Simulation summary

formula; symmetry; system; functional; remark; maximum long-time d-shell magnetic moment in the paramagnetic phase [μ_B]; largest equal-time local magnetic moment of any d shell [μ_B]
VPt3; Pm-3m; substitutional Ag impurity at the Pt site (Ag_Pt), 1 out of 24; PBEsol+DMFT; -; 1.464; 2.270
CrRh3; Pm-3m; -; PBEsol+DMFT; -; 1.967; 2.819
Ni4ZnO8; R-3m; neutral O vacancy (V_O) (3-fold site), periodic cell with 26 atoms; PBEsol+DMFT; not the ground state; 1.800; 1.860
β-FeSO4; -; substitutional Ga impurity at the Fe site (Ga_Fe), 1 out of 8; PBEsol+DMFT; -; 3.884; 3.901